First-principles data

r²SCAN+rVV10 predicts that a (1 0 0)-oriented monoclinic intermetallic Zr$_2$RhCu surface in P2$_1$/m, no. 11 has a work function of 3.80 eV.

DFT-r2SCAN gives trigonal strontium iridium oxide SrIr$_2$O$_6$ in P$\bar{3}$1m, no. 162 (remark: the magnetic order is undecided) a net moment of 0.00 μB per atom.

DFT-r2SCAN gives hexagonal molybdenum selenide Mo$_9$Se$_{11}$ in P6$_3$/m, no. 176 a shear modulus of 16 GPa and a Young's modulus of 43 GPa.

DFT-r2SCAN gives rhombohedral ZnInPS in R3m, no. 160 a volume of 22.9 Å³ per atom.

G₀W₀@r²SCAN, with spin-orbit coupling where it matters, averaged at 300 K, over all directions predicts that tetragonal barium titanium tin oxide Ba$_4$TiSn$_3$O$_{12}$ in P4/mmm, no. 123 has a mean hole mass by G0W0 of 1.35 mₑ.

HSE06+D3 predicts that LaTiO2N in I212121 has an energy of formation of -2.95 eV per atom.

DFT-r2SCAN gives MgMn2 in P63/mmc a largest atomic moment of 3.72 μB, a magnetisation of 0.00 T, a size of the spin polarisation at Fermi level of 0.00 % and a lead of parallel spins over the best other order of -230 meV per magnetic atom.

DFT-HSE06 gives monoclinic ordered Sr$_{1.5}$Ca$_{0.5}$NCl in Cm, no. 8 a calculated band gap of 2.98 eV.

DFT-r2SCAN gives tetragonal intermetallic TaNi$_2$ in I4/mmm, no. 139 an energy of formation of -0.32 eV per atom.

DFT-r2SCAN predicts that monoclinic ordered CuGaTe$_{0.5}$Se$_{1.5}$ in C2, no. 5 has an energy of formation of -0.50 eV per atom.

Boltzmann equation in r²SCAN, with Sr's mass set to 1 predicts that cubic strontium tungsten oxide SrW$_4$O$_{12}$ in Im$\bar{3}$m, no. 229 (temperature: 300, grain: 20, mass of: Sr, mass: 1.0) (remark: without scattering by electrons; metallic, and in good metals electrons carry most of the heat; the lattice part leaves out scattering by electrons, so may be too high) has a lattice thermal conductivity along b at 300 K by the Boltzmann equation in r2SCAN, with one element's mass changed of 28.91 W/(m K), a lattice thermal conductivity along c at 300 K by the Boltzmann equation in r2SCAN, with one element's mass changed of 28.91 W/(m K) and a mean lattice thermal conductivity in grains of 20 nm at 300 K by the Boltzmann equation in r2SCAN, with one element's mass changed of 10.97 W/(m K).

DFT-r2SCAN predicts that monoclinic barium yttrium fluoride Ba$_2$YF$_7$ in C2/c, no. 15 has a shear modulus of 21 GPa and a Young's modulus of 59 GPa.

DFT-r2SCAN gives orthorhombic barium lanthanum selenide Ba$_2$La$_2$Se$_5$ in Cmce, no. 64 a volume of 30.7 Å³ per atom.

harmonic phonons (r²SCAN+U, with PBEsol+U's Born charges) predicts that orthorhombic barium copper oxide Ba$_3$Cu$_2$O$_5$ in Immm, no. 71 has a lowest optical phonon at Γ (negative if imaginary) by r2SCAN+U of 69 cm⁻¹, a highest phonon at Γ without the LO shift by r2SCAN+U of 498 cm⁻¹, a lowest phonon among the waves that double the cell (negative if imaginary) by r2SCAN+U of 32 cm⁻¹, a most imaginary phonon (negative, or 0 if there is none) by r2SCAN+U of 0 cm⁻¹, a top of the phonon spectrum by r2SCAN+U of 538 cm⁻¹ and a mean phonon frequency by r2SCAN+U of 231 cm⁻¹.

DFT-r2SCAN gives tetragonal CuGa$_2$AsTe$_2$ in I$\bar{4}$m2, no. 119 a lattice thermal conductivity along a at 300 K by the Boltzmann equation in r2SCAN of 15.33 W/(m K), a lattice thermal conductivity along b at 300 K by the Boltzmann equation in r2SCAN of 15.33 W/(m K), a lattice thermal conductivity along c at 300 K by the Boltzmann equation in r2SCAN of 9.12 W/(m K), a free path beyond which half of the heat is carried at 300 K by the Boltzmann equation in r2SCAN of 113.3 nm, a mean lattice thermal conductivity with one isotope of each element at 300 K by the Boltzmann equation in r2SCAN of 13.65 W/(m K) and a share of the heat-carrying phonons' scattering that is by four-phonon collisions at 300 K by the Boltzmann equation in r2SCAN of 13.4 %.

r²SCAN+rVV10 with the gap of HSE06, with independent particles predicts that orthorhombic potassium sodium selenide KNaSe in Pnma, no. 62 has a highest principal refractive index at 1550 nm of 1.97.

DFT-HSE06 predicts that monoclinic LiVP$_2$O$_7$ in P2$_1$, no. 4 has a calculated band gap of 3.32 eV.

r²SCAN+U predicts that rhombohedral Ni$_2$FeSbO$_6$ in R3, no. 146 has a net moment of 0.00 μB per atom.

DFT-r2SCAN predicts that NiVO4 in C2/c has a volume of 11.0 Å³ per atom.

DFT-r2SCAN predicts that orthorhombic intermetallic Pr$_3$NiGa in Pmc2$_1$, no. 26 has a bulk modulus of 54 GPa.

the Boltzmann equation for a metal (r²SCAN, scaled by Ziman's formula, with PBEsol's spin-orbit correction) predicts that rhombohedral lead arsenide Pb$_4$As$_3$ in R$\bar{3}$m, no. 166 has a phonon-limited resistivity at 77 K by Ziman's formula in r2SCAN, with any correction for spin-orbit coupling of 10.75 μΩ cm.

DFT-r2SCAN gives orthorhombic Cr$_3$SiB$_4$ in Pmmm, no. 47 a volume of 8.3 Å³ per atom.

r²SCAN+rVV10 predicts that Ag₂HgSnTe₄ in I-42m has a free path beyond which half of the heat is carried at 300 K by the Boltzmann equation in r2SCAN of 26.8 nm, a share of the heat-carrying phonons' scattering that is by four-phonon collisions at 300 K by the Boltzmann equation in r2SCAN of 40.6 % and a rise in the lattice thermal conductivity in r2SCAN with dispersion forces at 300 K with one isotope of each element of 0.28 %.

r²SCAN+D4 predicts that a (10$\bar{1}$3)-oriented trigonal Ge$_2$Te$_3$ surface in P$\bar{3}$1m, no. 162 has a surface energy of 0.21 J/m².